Calculated properties

Within G0W0@ωB97X-D3(BJ)//ωB97X-D3(BJ), gaseous Zn(nBu) (name: butylzinc) (remark: not checked against measurements) is found to have a negative of the energy of occupied level 1 relative to vacuum, counted from the highest, degenerate levels grouped of 7.0 eV, a negative of the energy of occupied level 2 relative to vacuum, counted from the highest, degenerate levels grouped of 9.5 eV, a negative of the energy of occupied level 3 relative to vacuum, counted from the highest, degenerate levels grouped of 10.5 eV, a negative of the energy of occupied level 4 relative to vacuum, counted from the highest, degenerate levels grouped of 11.8 eV, a negative of the energy of occupied level 5 relative to vacuum, counted from the highest, degenerate levels grouped of 12.2 eV and a negative of the energy of occupied level 6 relative to vacuum, counted from the highest, degenerate levels grouped of 13.4 eV.

Within HSE, F on O's site next to a vacancy of O in theta-Al2O3 (C2/m) (charge 0, spin 1/2, on the O site with 3 Al at a mean 1.83 Å and the O site with 3 Al at a mean 1.79 Å, about C1 symmetry, nucleus: Al with 5 O at 1.88 to 2.04 Å, 2.84 Å from the atom with the most spin) (remark: the isotropic part lacks core polarization) is found to have a smallest-magnitude principal value of the ²⁷Al hyperfine tensor of 554 MHz, a ²⁷Al principal hyperfine constant A_ii (middle in magnitude) of 554 MHz and an aluminum-27 A-tensor principal value with the largest magnitude of 617 MHz.

The C(N)–C(N) pair in sinoite (disilicon dinitride oxide) (charge 0, spin 1, about C1 symmetry, nucleus: Si with 1 O at 1.62 Å, 2 N at 1.72 to 1.73 Å and 1 C at 1.80 Å, 4.15 Å from the atom with the most spin) was studied in DD-PBE0 on HSE06 geometries (remark: the isotropic part lacks core polarization), where its ²⁹Si Fermi contact term equals 18.2 MHz and its anisotropic part b of the silicon-29 hyperfine interaction (where A∥ = a + 2b) equals -0.65 MHz.

Within r²SCAN, a Ga atom (bonded to 4 O and 1 H; to 4 O without the defect; 1.78 Å from the defect) at interstitial H (charge -1; as H on metal; nearest metals Ga at 1.6 Å, Ga at 1.8 Å, Ga at 2.8 Å, Ga at 2.9 Å and Ga at 3.0 Å) in amorphous Ga2O3 (remark: such values missed their lab check; a learned potential made the glass; usually not the lowest form at this charge) is found to have a C_Q(⁷¹Ga) of -20.7 MHz and an EFG asymmetry parameter η of 0.41.

The adsorbed product of the step O-H* + SnI4 → O-SnI3* + HI on hydroxylated wz-ZnO(0001) (5.6 μ-OH nm⁻²) (surface concentration Γ = 0.92 nm⁻²) was studied in r2SCAN on r2SCAN+rVV10 geometries (remark: the slab has an unscreened polarization field; the product may have lower forms), where its adsorbate-induced vacuum level shift relative to the adsorbate-free surface equals 1.48 eV.

a free-standing (10-10) film of 6 cation layers cut from wurtzite (P63mc) ZnO (2×1 cell, bare, doped with 1 Mg for Zn per 34 Å² cell, dopants in the second cation layer) was studied in one-shot HSE06 on r2SCAN+rVV10 orbitals and geometries (remark: not checked against measurements), where its solution energy (taking up rock-salt MgO and giving off wurtzite ZnO) equals 0.153 eV per Mg.

The band of the antisymmetric C-H stretch of CH3 bonded to Si (6 modes per cell) at the reacting site before the step O-SiMe3* + [AlMe2(OiPr)]2 → O-Al2Me3(OiPr)2* + SiMe4 (earlier: SiMe3(NMe2) binds at O-H and loses NMe2 as HNMe2) on α-cristobalite SiO2(101) surface with 4.9 single silanol groups per nm² (1.6 nm² surface cell) was studied in r2SCAN+rVV10 (remark: such values missed their lab check in r2SCAN+rVV10), where its intensity-weighted mean harmonic frequency equals 3094 cm-1, its 0→1 transition wavenumber (Morse oscillator estimate) equals 2968 cm-1 and its harmonic frequency of the deuterated isotopologue (D replacing H) equals 2288 cm-1.

An O atom (bonded to 3 In at 2.06 to 2.20 Å) in amorphous In-Ga oxide (In:Ga = 2:1) (defect-free, quenched sample 4) was studied in LAK on r2SCAN geometries (remark: such values missed their lab check; a learned potential made the glass), where its C_Q (e²qQ/h) of ¹⁷O equals 4.21 MHz.

A gain peak (mostly the symmetric C-H stretch of CH2 bonded to C and N) in the infrared difference spectrum (after less before, reacting groups only, field normal to the surface, 20 cm-1 line width) of the step N-Hf(NH2)(NEtMe)2* + NH3 → N-Hf(NH2)2(NEtMe)* + HNEtMe (earlier: Hf(NEtMe)4 binds at N-H and loses NEtMe as HNEtMe, then NH3 replaces the grafted group's NEtMe with NH2, releasing HNEtMe) on NH2/NH-terminated β-Si3N4(0001) (6.0 NH2 nm⁻², 6.0 NH nm⁻²) (1.5 nm² surface cell) was studied in r2SCAN+rVV10 (remark: such values missed their lab check in r2SCAN+rVV10; the product may have lower forms), where its harmonic normal-mode frequency equals 2895 cm-1.

the dissociation of adsorbed Ta(CH3)(NH3)Cl2 to adsorbed Ta(NH3)Cl2 and CH3 on N-terminated ε-TaN(10-11) was studied in r2SCAN+rVV10//rev-vdW-DF2 (remark: the same calculation in rev-vdW-DF2 missed its lab check), where its activation energy (E_a) relative to the adsorbed reactant state equals 0.63 eV.

Within HSE, the V(La)–Hf(La) pair in A-type lanthanum sesquioxide (charge -1, spin 1/2, about C1 symmetry, nucleus: La with 7 O at 2.35 to 2.77 Å, 2.5 Å from the atom with the most spin) (remark: this charge is never the stable one; not fully relaxed) is found to have a net spin within the atom's Voronoi cell of 0.010 electrons, a site-projected net spin of s character (PAW sphere) of 0.001 electrons, a PAW-sphere p spin population of the atom of 0.006 electrons, a d-projected spin magnetization within the atom's PAW sphere of 0.001 electrons and a f-orbital spin population in the atom's PAW sphere of 0.002 electrons.

The V(In)–Si(Ga) pair in InGaZnO4 (indium gallium zinc oxide) (P2/m, monoclinic) (ordered cation arrangement, at the In site with 6 O nearest neighbours, mean distance 2.19 Å, net magnetization 1 μB in charge state -1 and 0 μB in charge state -2) was studied in DD-r2SCAN (remark: such values missed their lab check), where its FWHM at 0 K of the luminescence from electron capture by a centre of charge -1 equals 0.52 eV and its PL FWHM (0 K, hole capture, initial charge -2) equals 0.47 eV.

Within rev-vdW-DF2 on r2SCAN+rVV10 geometries, one S atom on free-standing monolayer 1H-WS2 with one S vacancy in the upper face (remark: r2SCAN+rVV10 missed the one such barrier measured; bonds of the sheet break open; the guest pulls one of the sheet's atoms from its place; changing places with one of the sheet's atoms may be far easier; partly strain, at r2SCAN+rVV10's lattice constant) is found to have an energy of the penetration transition state with respect to the isolated atom of 0.97 eV and a transmission transition-state energy referenced to the adsorbed atom on the undefected layer of 2.95 eV.

CH3CO* dissociation to CH2CO* + H* on the RuAl(110) surface exposing both Al and Ru was studied in harmonic transition-state theory on optB88-vdW//rev-vdW-DF2 (remark: the same calculation in rev-vdW-DF2 missed its lab check on barriers), where its log10 of the forward rate constant in s⁻¹ at 200 °C equals 7.7, its log10 of the forward rate constant in s⁻¹ at 300 °C equals 8.6, its log10 of the forward rate constant in s⁻¹ at 400 °C equals 9.2 and its common logarithm of the rate constant of the back reaction in s⁻¹ per site, at 300 °C and unit coverages equals 8.6.

A Zn atom (with a share of the trapped electrons; neighbours O at 1.99, 2.02 and 2.31 Å; nearest metal Zn at 2.42 Å; 3.27 Å from the defect) at interstitial H (charge -1; as a hydroxyl; nearest metals Zn at 2.5 Å, Zn at 2.5 Å, Zn at 3.3 Å, Zn at 3.4 Å and Zn at 3.6 Å) in amorphous Ga-Zn-O with Ga:Zn = 1:5 was studied in r²SCAN (remark: not checked against measurements; a learned potential made the glass; it may ionize in a larger cell; metals trap two of the electrons, and in HSE06 such forms are almost never as stable as charge +1; without the cell's charged background, about 0.2 eV higher per unit of positive charge; with the core hole its sign may differ), where its initial-state contribution to the Zn 1s binding energy shift from the average over Zn atoms in the defect-free film equals 0.47 eV and its initial-state Zn 1s core-level binding energy shift relative to the same atom in the defect-free structure equals 0.60 eV.

Within DD-PBE0 on HSE06 geometries, the Mg(Al)–Be(Al) pair in AlN (aluminium nitride) (charge 0, spin 1, about C1 symmetry, nucleus: Al with 4 N at 1.87 to 1.90 Å, 1.89 Å from the atom with the most spin) is found to have a quadrupole coupling constant C_Q(²⁷Al) of 5.15 MHz and a net spin within the atom's Voronoi cell of -0.002 electrons.